Simulation summary

According to ωB97X-D3(BJ), the product complex of the gas-phase silylation TaBr5 + Si2Cl6 → Ta(SiCl3)Br4 + SiBrCl3 (singlet) has a Si-Br bond distance (bond that forms during the reaction) of 2.18 angstrom and a Mayer bond order of the Si–Br bond formed in the reaction of 1.22.